First-principles data

Calculations on a slab model of the monoclinic Hf₀.₅Zr₀.₅O₂ (001) surface (P21/c, free-standing, 6 cation layers) (Hf and Zr in alternate planes, with 1 HF taken up on each face per 27 Å² cell) with one-shot HSE06 on r2SCAN+rVV10 orbitals and geometries (remark: not checked against measurements) yield a surface energy per unit area (mean of both faces, relative to the crystal and free HF at 0 K) of 0.1 J/m2, a formation energy relative to monoclinic P21/c bulk and gas-phase HF at 0 K of 39.1 meV per cation, an E(parent bulk) − E(monoclinic P21/c bulk) of 0.1 meV per cation and an average adsorption energy E_ads per HF molecule, referenced to the clean slab (negative if favourable) of -2.328 eV.
Calculations on a free-standing (-101) film of 8 cation layers cut from monoclinic (P21/c) ZrO2 (with 2 × (O replaced by 2 F) on each face per 35 Å² cell) with one-shot HSE06 on r2SCAN+rVV10 orbitals and geometries (remark: not checked against measurements) yield a surface energy per unit area (mean of both faces, relative to the crystal and free HF and H2O at 0 K) of -0.5 J/m2, a relative energy (references: monoclinic P21/c bulk, free HF and free H₂O, 0 K) of -137.4 meV per cation, an E(products) − E(reactants) per O replaced by 2 F when the clean slab reacts with HF and liberates H₂O of -2.059 eV and a shift in bulk-based ionization potential from the bare-slab value (averaged over both surfaces) of 1.88 eV.
Calculations on a slab model of the monoclinic HfO₂ (001) surface (P21/c, free-standing, 2 cation layers) (with 2 H2O taken up on each face per 26 Å² cell) with LDA on r2SCAN+rVV10 geometries (remark: the same calculation in r2SCAN+rVV10 missed its lab check) yield a surface energy per unit area (mean of both faces, relative to the crystal and free H2O at 0 K) of -0.4 J/m2 and an average adsorption energy E_ads per H₂O molecule, referenced to the clean slab (negative if favourable) of -2.119 eV.